According to r2SCAN, Ag8GaAl2 (#12) has a computed band gap of 0.00 eV.

At the r2SCAN+rVV10 level, CaLaY2Te4 (#10) shows an elastic constant (C44) of 50.6 GPa, an elastic constant (C55) of 49.5 GPa, an elastic constant (C66) of 33.1 GPa, an elastic constant (C15) of -23.2 GPa, an elastic constant (C25) of 25.1 GPa and an elastic constant (C35) of 0.2 GPa.

At the r2SCAN level, LiYbAlF6 (#163) shows an electrons per atom (filled shells, F 2p) of 5.4 and a band centre from the valence band top (filled shells, F 2p) of -9.32 eV.

At the r2SCAN+rVV10 level, SnBrCl (#62) shows a field gradient Vzz (Sn) of -6.95 ×10²¹ V/m², a field gradient's asymmetry (Sn) of 0.56, a field gradient Vzz (Br) of -20.9 ×10²¹ V/m², a field gradient's asymmetry (Br) of 0.24, a quadrupole coupling size (Br) of 156 MHz and a highest NQR line (Br) of 78.8 MHz.

At the r2SCAN+rVV10 level, CsGeTaSe5 (#2) shows a formation energy of -0.86 eV/atom.

At the r2SCAN level, RhGa5 (#140) shows a colour CIELAB (L*) of 81, a colour CIELAB (a*) of -2, a colour CIELAB (b*) of -2 and a colour CIELAB (C*) of 3.

At the r2SCAN level, Y4CuSe3 (#65) shows a formation energy of -1.58 eV/atom.

At the r2SCAN level, Zr3Ti2Ga3 (#193) shows a bulk modulus of 118 GPa.